tetragonal ScFeGa5 in No. 123 / r2SCAN meta-GGA / average volume per atom 16.2 Å3/atom